At the r2SCAN+rVV10//rev-vdW-DF2 level, CH4* → CH3* + H* on Si-terminated Mo3Si(110) with 7.4 CH3 nm⁻² preadsorbed (1.35 nm² cell) (remark: not checked against measurements; the layer rearranges into a lower form than its reference; the layer has a lower arrangement that the search missed) shows a reaction energy E_rxn, non-interacting separate adsorbates of 0.72 eV.
At the ωB97M-V/SMD//B3LYP-D4 level, the wet-etch step in which aqueous HF2⁻ breaks the Zr-O bond of the ZrO2 cluster model Zr(OH)3-OZr(OH)3 (4 further explicit waters, etchant at 1 mol/L, a path on which the metal first binds the new group) (remark: this method missed its lab check; includes the metal's uptake of water; the metal may hold too few waters; forms with a further bridge, which can be much lower, were left out) shows a ΔG_PC relative to isolated reactants (T = 25 °C) of -140.2 kJ mol⁻¹.
At the r2SCAN+rVV10 level, a free-standing (001) film of 6 cation layers cut from monoclinic (P21/c) Hf0.5Zr0.5O2 (Hf and Zr in alternate planes, 2×1 cell, bare, doped with 2 Ga for Hf and 1 O vacancy per 53 Å² cell, dopants in the second cation layer at the face with the lower vacuum level before doping) (remark: not checked against measurements; includes a lasting rearrangement of the host) shows an average ECN of Ga of 4.45, a mean distance from Ga to its bonded neighbours of 1.915 Å, an avg. Ga partial charge (Bader) of 1.92 e, a min. Ga–Ga pair distance of 3.68 Å, a closest Ga-to-O-vacancy distance of 2.01 Å and a mean change in the vectors of bonds distant from the dopant sites of 0.04 Å.
According to HISS, C on O's site with added H near the interface of amorphous HfO2 on amorphous InGaZn4O7 (6.2 Å into the amorphous InGaZn4O7 from interface 1) (remark: one site in one model; one charge is only metastable; includes a wider rearrangement of the stack; an unsure charge correction; the same calculation in HSE06 missed its lab check) has an E_t − E_v (+5/+4), a-InGaZn4O7 of 4.58 eV.
At the PBEsol ΔSCF on r2SCAN+rVV10 geometries level, a C atom (in C3H9AlN; bonded to 3 H and N; one of 3 alike) of reacted AlH3(NMe3) (split into C3H11AlN (on Ir and O) and H (on Ir)) on (2×2) phase of fcc-site O on Ir(111) at 1/4 ML coverage (coverage 0.98 per nm²) (remark: not checked against measurements; other products may be lower; the hole is probably overscreened in this small cell) shows a core-level C 1s binding-energy shift (relative to C bonded to 3 H and N in gaseous AlH3(NMe3), after adding the adsorbate-free surface's work function) of 0.50 eV.
At the r2SCAN+rVV10 level, a Fe monomer on Ru(0001) shows a d(ad–Ru), shortest, most stable site of 2.42 Å, a height above the topmost atom of the clean surface at the most stable adsorption site of 1.81 Å, a Bader charge in the most favourable adsorption site of 0.40 e, an unsigned Hirshfeld spin moment of the adatom in its ground-state adsorption site of 3.42 μB and a hcp−fcc hollow-site energy difference of -0.179 eV.
At the hybrid DFT (HSE06) level, a Ga-on-As antisite adjacent to a N dopant on an As site in GaAs (charge +1, spin 1/2, about C1 symmetry, nucleus: As with 4 Ga at 2.44 to 2.54 Å, 3.83 Å from the atom with the most spin) shows a ⁷⁵As NQCC of 26.1 MHz, an EFG asymmetry parameter η of 0.43, a Voronoi atomic spin population ρ of 0.053 electrons, a net s-electron spin within the atom's projector augmented-wave sphere of 0.002 electrons, a site-projected net spin of p character (PAW sphere) of 0.029 electrons and an integrated d spin density inside the atomic PAW sphere of 0.001 electrons.
According to RPBE//r2SCAN+rVV10, the reaction 1/2 F2(g) → F(surface) on initially unpassivated copper (100) surface with fluorine adsorbed to an areal density of 23.7 atoms/nm² (1.01 nm² cell) (remark: r2SCAN+rVV10 missed its lab check; a rebuilt layer, which a real surface needn't reach) has an avg. reaction energy, zero to current coverage of -2.22 eV and a mean differential reaction energy over the coverage step from 15.8 per nm² to this coverage of -2.06 eV.